* 3C-carborundum, complex formed by a substitutional nitrogen impurity at the carbon site and a silicon vacancy, most favourable atomic arrangement for each defect charge: DD-r2SCAN (remark: the spin is unsure; not checked against measurements) relaxation volume (charge 0) 0.7 Å³, slope of the formation energy with tensile biaxial strain in the (001) plane (charge 0, minimum over orientations) -27 meV/%, slope of the formation energy with tensile biaxial strain in the (001) plane (charge 0, maximum over orientations) -7 meV/%, slope of the formation energy with tensile strain under uniaxial stress along [110] (charge 0, minimum over orientations) -37 meV/%, slope of the formation energy with tensile strain under uniaxial stress along [110] (charge 0, maximum over orientations) 28 meV/%